{"compound": "rhombohedral Ba2Mg3Zn", "space_group": "No. 166", "system": "neutral v_Ba center, 24-atom supercell, elemental reference states", "method": "r2SCAN", "ΔE_f [eV]": 1.21}
{"compound": "trigonal Sr2Cu3Al6", "space_group": "No. 157", "system": "neutral N_i center, 33-atom supercell, elemental reference states", "method": "r2SCAN", "ΔE_f [eV]": -1.24}
{"compound": "hexagonal Ca3CoIn3Sn2", "space_group": "No. 189", "system": "neutral Sn_Ca center, 27-atom supercell, elemental reference states", "method": "PET-OMAD-S (machine-learned potential)", "ΔE_f [eV]": 1.02}
{"compound": "orthorhombic CaAg2TeSe4", "space_group": "No. 74", "system": "neutral Te_Ca center, 32-atom supercell, elemental reference states", "method": "r2SCAN+D3(BJ)-ATM", "remark": "doubtful: it includes the strain energy of another functional's geometry", "ΔE_f [eV]": 4.37}